Simulation summary

Formula	System	Functional	Remark	Stable charge state at the a-InGa3Zn2O8 VBM [e]	Most stable charge state when E_F lies at the CBM of a-InGa3Zn2O8 [e]
O interstitial near the amorphous HfO2/amorphous InGa3Zn2O8 interface	0.2 Å into the amorphous InGa3Zn2O8 layer from interface #1, charge-0 geometry bonded to 1 Hf + 1 O + 1 Zn, charge--2 geometry bonded to 1 Hf + 1 In + 1 Zn	HISS	one site in one model; shallow levels aren't counted; includes a wider rearrangement of the stack; the defect moves or rebonds away from this site; its depth differs with its charge	0.00	-2